Crystal	Case	Theory	Remark	Result
Si$_3$N$_4$(0001) (β phase) covered by NH$_2$ at 6.0 per nm² and NH at 6.0 per nm²	etch step (*N)2(*NH)Si(NH2) + COF2(g) → (*N)2(*NH)SiF + NH2(COF)(g) (COF2 replacing NH2), 1.50 nm² supercell	r2SCAN+rVV10	this method missed its lab check on barriers; a barrierless path may exist	activation barrier (from the adsorbed state) 0.64 eV; transition-state energy (relative to the separated reactants) 0.01 eV; reverse barrier (from the adsorbed products) 2.40 eV; overall barrier (largest rise from any state to a later one, desorption included) 0.73 eV
Si(100)-(2×1) with mixed OH/H termination, one OH and one H on every dimer, all OH on a common side of the row	etch step (*Si)2(*SiH)Si(OH) + HCl(g) → (*Si)2(*SiH)SiCl + H2O(g) (HCl replacing OH), 1.18 nm² supercell	RPBE//r2SCAN+rVV10	r2SCAN+rVV10 missed its lab check on barriers	activation barrier (from the adsorbed state) 0.71 eV; transition-state energy (relative to the separated reactants) 0.55 eV; reverse barrier (from the adsorbed products) 0.73 eV
SiO$_2$(0001) (α-quartz, 9.7 geminal SiOH/nm²)	etch step (*O)SiF3 + H2(g) → *OH + SiHF3(g) (H2 breaking the last Si-O back bond; once the site has reacted with 1 HF), cell area 1.44 nm²	HSE06-D3(BJ)//r2SCAN+rVV10 with a ωB97M-V cluster correction	r2SCAN+rVV10 missed its lab check on barriers	activation barrier (from the adsorbed state) 2.25 eV; transition-state energy (relative to the separated reactants) 2.16 eV; reverse barrier (from the adsorbed products) 1.51 eV
non-crystalline HfO$_2$ with 6.7 surface OH groups per square nanometer	reaction butanal → C4H7O* + H* (as an enolate), surface cell area 1.19 nm²	r2SCAN+rVV10	this method missed its lab check on barriers; one patch of a glass that a learned potential made	activation barrier (from the adsorbed state) 0.86 eV; transition-state energy (relative to the separated reactants) -0.36 eV
Si$_{0.5}$Ge$_{0.5}$(100) (2×1) reconstruction with one H on each atom of the dimers	etch step (*Ge)(*GeH)(*Si)SiH + Cl2(g) → (*Ge)(*Si)SiHCl + *GeHCl (Cl2 breaking the Si-Ge dimer bond), site with one Si atom initially bonded to one H (1.49 Å), one Si (2.36 Å) and two Ge (2.40, 2.45 Å), 1.22 nm² surface cell	rev-vdW-DF2//r2SCAN+rVV10	r2SCAN+rVV10 missed its lab check on barriers; a lower path may exist; one random arrangement of the alloy	activation barrier (from the adsorbed state) 0.18 eV; transition-state energy (relative to the separated reactants) -0.08 eV; reverse barrier 2.95 eV; overall barrier (largest rise from any state to a later one) 0.18 eV
non-crystalline Al$_2$O$_3$ with 7.2 surface OH groups per square nanometer	reaction OH* + CF3C2H4SH → C3H4F3S* + H2O, surface cell area 1.11 nm²	r2SCAN+rVV10	this method missed its lab check on barriers; a lower path may exist; one patch of a glass that a learned potential made; the slab has a lower form	activation barrier (from the adsorbed state) 0.87 eV; transition-state energy (relative to the separated reactants) -0.12 eV
(110) face of tungsten with a half monolayer of atomic oxygen adsorbed in threefold hollow positions (2×1 periodicity)	reaction H2 → H* + H*, surface cell area 1.13 nm²	rev-vdW-DF2//r2SCAN+rVV10	r2SCAN+rVV10 missed its lab check on barriers; the saddle may be that of another motion	activation barrier (from the adsorbed state) 0.11 eV; transition-state energy (relative to the separated reactants) 0.06 eV